{"compound": "amorphous SiO2 with 4.1 × 10¹⁴ Si-CH3 groups/cm²", "system": "etch step (*O)2Si(CH3)2 + HF(g) + HF(g) → (*O)SiF(CH3)2 + *OH + HF(g) (HF breaking the Si-O back bond, with a second HF as the proton's relay), reacting Si: initial d(Si-O) = 1.64, 1.65 Å, d(Si-C) = 1.84, 1.85 Å, 1.65 Å bond broken, 1.45 nm² supercell", "method": "HSE06-D3(BJ)//r2SCAN+rVV10", "remark": "may include the release of crowding strain; one patch of a glass that a learned potential made; one site of one small amorphous model", "theoretical electronic gap of the thin product slab (surface states included, no gas-phase products present) [eV]": 6.91, "E_HOMO of the reacted slab (E_vac = 0, any gas product removed) [eV]": -8.02, "lowest unoccupied orbital energy ε_LUMO of the slab relative to E_vac (post-step, any volatile product removed) [eV]": -1.11}
{"compound": "H-terminated Si(111)", "system": "reaction SnCl4(g) + H* → SnCl3* + HCl(g) (exchange with a surface group; the two bonds swap partners) at a surface Si atom, 1.15 nm² surface cell", "method": "HSE06-D3(BJ)//r2SCAN+rVV10", "remark": "its k-points omit Γ, so the gap may be too wide; other bonds change too", "theoretical final-state band gap Eg of the thin slab (with surface states, without any gas-phase product) [eV]": 1.68, "vacuum-referenced highest occupied level of the reacted slab once any volatile product has desorbed [eV]": -6.21, "lowest unoccupied orbital energy of the slab on the vacuum scale after the step, once any gaseous product has left [eV]": -4.53}
{"compound": "β-Si3N4(0001) surface with 6.0 F atoms and 6.0 NH groups per nm²", "system": "etch step (*N)2(*NH)SiF + HF(g) + NH3(g) → (*N)2SiF2···*NH2 + NH3(g) (HF adding across the Si-N back bond (to *NH), with NH3 as the proton's relay), 1.50 nm² supercell", "method": "HSE06-D3(BJ)//r2SCAN+rVV10", "remark": "one edge is a state of the slab's back", "theoretical initial thin-slab band gap including surface states [eV]": 4.98, "slab HOMO energy vs. vacuum before the reaction step [eV]": -6.93, "E_LUMO − E_vac of the slab before reaction [eV]": -1.95, "theoretical electronic gap of the thin product slab (surface states included, no gas-phase products present) [eV]": 5.00, "E_HOMO of the reacted slab (E_vac = 0, any gas product removed) [eV]": -7.13, "lowest unoccupied orbital energy ε_LUMO of the slab relative to E_vac (post-step, any volatile product removed) [eV]": -2.12}